Computed values

r2SCAN predicts that Hf2Ta2C2AsP (space group R3m) has an energy of formation of -1.01 eV/atom.

r2SCAN+rVV10 predicts that Be4MgSe5 (space group Cmc2_1, #36) has an energy of formation of -1.01 eV/atom.

r2SCAN+rVV10 predicts that AlAsGe2Si2 (space group Imm2, #44) has an energy of formation of -0.16 eV/atom.

r2SCAN+rVV10 gives Bi4In4Sn (space group I4/m, #87) an energy of formation of 0.10 eV/atom.